First-principles data

amorphous InGaZnO4 of low density (5.24 g/cm³), Zn atom (neighbours O at 1.81, 1.85 and 1.97 Å; nearest metal Ga at 2.89 Å; 2.44 Å from the defect) at an O vacancy (charge +2; the missing O was bonded to 2 In and 2 Zn; nearest metals In at 2.4 Å, Zn at 2.4 Å, Zn at 2.5 Å, In at 2.7 Å and Ga at 3.4 Å) / HSE06 on r²SCAN geometries (remark: such values missed their lab check; a learned potential made the glass) / ⁶⁷Zn NQCC (C_Q): 55.9 MHz / asymmetry parameter η of the electric field gradient tensor: 0.77